Formula	Case	Method	Remark	Initial-state O 1s binding-energy shift (relative to its element's mean in the defect-free film) [eV]	Initial-state O 1s binding-energy shift (relative to the same atom without the defect) [eV]
InGaZnO4 with an amorphous structure	O atom (bonded to 1 In, 1 Ga and 2 Zn; 3.17 Å from the defect) at interstitial H (charge -1; as a hydroxyl; nearest metals Zn at 2.4 Å, In at 2.6 Å, In at 2.6 Å, Zn at 2.8 Å and In at 3.2 Å)	r2SCAN	not checked against measurements; a learned potential made the glass; it may ionize in a larger cell; metals trap two of the electrons, and in HSE06 such forms are almost never as stable as charge +1; includes a lasting rearrangement of the glass; without the cell's charged background, about 0.2 eV higher per unit of positive charge; with the core hole its sign may differ	0.17	0.00